DFT results

Zr3Ir2PdAl3 (P-62m) / DFT (r2SCAN) / average interband ε₂ between 800 and 2500 nm 28
CaAgSi2 (Pnma) / DFT (r2SCAN) / unscreened Drude plasma energy 3.48 eV / smallest eigenvalue of the unscreened plasma frequency tensor 2.49 eV / energy of the lowest-lying plasmon 14.26 eV / solar energy absorption of an opaque layer 54 % / luminous transmittance T_lum for a 10 nm thin film 34 % / width of the hyperbolic frequency range 0.00 eV
BaYMnTe4 (P21/m) / r²SCAN+rVV10 / electric field gradient (EFG) Vzz at barium nuclei 4.30 ×10²¹ V/m² / Ba-site field-gradient asymmetry parameter 0.16 / unsigned quadrupole coupling constant (QCC) of Ba 24.5 MHz / highest zero-field quadrupole resonance frequency of the Ba nuclei 12.3 MHz / electric field gradient (EFG) Vzz at yttrium nuclei 4.37 ×10²¹ V/m² / Y-site field-gradient asymmetry parameter 0.76
AgAu6Al (P4/mmm) / DFT (r2SCAN) / absorption cross section per particle volume (C_abs/V) for a small sphere immersed in water, 400 to 700 nm 26 μm²/μm³ / absorption cross section per particle volume (C_abs/V) for a small sphere immersed in water, 700 to 1350 nm 1.6 μm²/μm³
Mg3Ga (Pm-3m) / DFT (r2SCAN) / rigidity modulus 26.0 GPa / modulus of elasticity 65.8 GPa / Poisson ratio (ν) 0.27 / density 2.95 g/cm3 / bulk modulus B 47.1 GPa / universal elastic anisotropy (AU) 0.14
Sc2CrFeSi2C (Cm) / DFT (r2SCAN) / electric field gradient (EFG) Vzz at carbon nuclei -2.74 ×10²¹ V/m² / C-site field-gradient asymmetry parameter 0.50
CaCu5-type ThFe5 / DFT (r2SCAN) / rigidity modulus 58.3 GPa / modulus of elasticity 152 GPa / Poisson ratio (ν) 0.30 / density 9.27 g/cm3 / bulk modulus B 127 GPa / universal elastic anisotropy (AU) 0.31
Am6MoO12 (R-3) / DFT (r2SCAN) / average QTAIM atomic volume of Am 17.6 Å3 / average QTAIM atomic volume of Mo 9.2 Å3 / average QTAIM atomic volume of O 13.5 Å3
K3Bi3US8 (R-3m) / r²SCAN+rVV10 / CBM effective mass 8.40 m₀
NiP4 (P21/c) / DFT (r2SCAN) / C11 201 GPa / C12 59.7 GPa / C13 62.0 GPa / C22 181 GPa / C23 66.7 GPa / C33 151 GPa
AuBi2Se (R-3m) / r²SCAN+rVV10 / average QTAIM atomic volume of Au 25.8 Å3 / average QTAIM atomic volume of Bi 25.3 Å3 / average QTAIM atomic volume of Se 28.0 Å3
Hf4C2BiTe (P-6m2) / DFT (r2SCAN) / mean Bader effective charge QB of Hf 1.69 e / mean Bader effective charge QB of C -2.30 e / mean Bader effective charge QB of Bi -1.00 e / mean Bader effective charge QB of Te -1.17 e
Rb2Zn(SeO4)2·6H2O (P21/c) / DFT (r2SCAN) / theoretical direct gap Eg^dir 4.69 eV
FeCuSb (P4/nmm) / DFT (r2SCAN) / average QTAIM atomic volume of Fe 12.0 Å3 / average QTAIM atomic volume of Cu 13.2 Å3 / average QTAIM atomic volume of Sb 22.6 Å3
AcInTe2 (R-3m) / r²SCAN+rVV10 / electron density-of-states effective mass 1.4 m₀ / electron effective density of states (Nc) at room temperature 4.3e+19 cm⁻³ / energy distance from the lowest conduction band to the next 0.88 eV / hole effective mass mh* 0.23 m₀ / hole density-of-states effective mass 0.22 m₀ / effective density of states in the valence band at room temperature 2.5e+18 cm⁻³
YZn2Ga2 (I4/mmm) / DFT (r2SCAN) / K0 88 GPa